crystal & case & method & remark & ¹⁷O isotropic hfcc [MHz] & ¹⁷O hyperfine principal value (smallest in magnitude) [MHz] & principal value of A(¹⁷O) with the second-largest magnitude [MHz] & principal ¹⁷O HFCC (largest in magnitude) [MHz] \\
\hline
amorphous gallium zinc oxide with an atomic Ga:Zn ratio of 1:1 & O atom (neighbours Ga at 1.75 Å (which has 3 O), Ga at 1.78 Å (4 O); 3.68 Å from the defect) at an O vacancy holding one H (charge 0; as H on metal; the missing O was bonded to 2 Ga and 2 Zn; nearest metals Zn at 1.9 Å, Ga at 2.1 Å, Ga at 2.1 Å, Zn at 2.3 Å and Zn at 3.2 Å) & LAK on r2SCAN geometries & not checked against measurements; a learned potential made the glass; this form is never the stable one in HSE06 & -27.1 & -1.3 & -2.4 & -77.7 \\